DFT results

| crystal | space group | system | method | remark | electron work function [eV] |
|---|---|---|---|---|---|
| (100)-oriented CoIn2 surface | Fddd | 5.2 Å slab | HISS | doubtful | 4.2 |